Computed values

formula & system & method & remark & result \\
\hline
F-terminated Si(100)-(2×1) (one F per dimer atom) & surface F atom (bonded to Si, and to Al of the adsorbate; level with the adsorbate-free surface's top heavy atom) beside reacted AlMe2Cl (split into CH3AlClF (with F from the slab, on F) and CH3 (on Si)), surface coverage 0.85 nm⁻² & PBEsol ΔSCF on r2SCAN+rVV10 geometries & its lab check passed, but had no case like this; other products may be lower & F 1s core-level binding energy (CLBE, from the surface's pre-adsorption vacuum level, aligned to one measured peak) 693.17 eV \\
Si_Mo substitutional defect at the coincidence-site interface of tetragonal-phase MoSi$_2$(110) and Ti-terminated TiN(111) & 1 antisite/0.71 nm², 4:9 surface-cell match, twist angle 0.1°, strain in TiN of 0.9% and 0.6% & DFT-r2SCAN & not checked against measurements; an idealized interface, with no sites tried inside the TiN; the conductor would break within itself first & fracture-surface segregation energy of an antisite atom in MoSi$_2$, from a bulk substitutional site to the MoSi$_2$ fracture surface, negative if bound -4.63 eV \\
V_O+H complex in a-InZnO with In:Zn = 1:1 & E$_F$ = CBM, chemical-potential references ½O$_2$, ½H$_2$ & DFT-r2SCAN & a learned potential made the glass; not checked against measurements; some of its traps are shallow in r2SCAN, and may ionise in a larger cell & standard deviation of the formation energy over sites, charge state -1 0.73 eV \\
gaseous Ag(C2H4) & name: (ethylene)silver & ωB97M-V without VV10//ωB97X-D3(BJ) & not checked against measurements & electronic contribution to the mean static polarizability 13.7 Å^3 \\